r2SCAN meta-GGA gives interstitial-type Cl defect near the boundary of non-crystalline SiO2 on non-crystalline InGaZnO4 (site in a-InGaZnO4 at 0.1 Å from interface no. 2, bound to 1 O in the +1 state and to 1 In plus 1 Si in the -1 state) (remark: one site in one model; a metastable level in HSE06; the glass itself may hold the carrier; the same calculation in HSE06 missed its lab check) a transition level above valence band of amorphous InGaZnO4 (+1/0) of 0.93 eV and a transition level above valence band of amorphous InGaZnO4 (0/-1) of 0.22 eV.